Q: What does MACE-MPA-0 (machine-learned potential) give for orthorhombic Al5Ru in Pmmm?
A: The softest optical mode frequency at q = 0 (negative if unstable) is 114.5 cm^-1.